DFT results

Formula & Case & Method & Remark & Segregation energy from the same defect in bulk Al3Sc (negative if bound) [eV] \\
\hline
diffusion of the Sc self-interstitial along the coincidence interface of Al3Sc(111) with N-terminated WC-type TaN(0001) & lattices matched 1:4 by surface cells, in-plane rotation 0°, TaN lattice strained to fit by -1.6% and -1.6% & DFT (r2SCAN) & this method missed its lab check; an idealized interface; the defect's lowest form includes an antisite, and might come apart; the defect probably lies lower away from the interface & -2.06 \\